Calculated properties

Within optB88-vdW, W(Cu) in orthorhombic MgCu₂SiS₄ (Pmn2₁) (1 in 8) is found to have a net spin moment of the cell of 1 μB and a largest spin moment on one atom of 0.677 μB.
orthorhombic TaPt (Pmma) was studied in DFT-r2SCAN, where its volume equals 16.2 Å³ per atom.